[rVV10] C4H20Cl6Ir2O6 [P-1], +1.6% biaxial strain in the (001) plane, other dimensions held (remark: doubtful): hole effective mass m_h* harmonically averaged over directions = 8.912 mₑ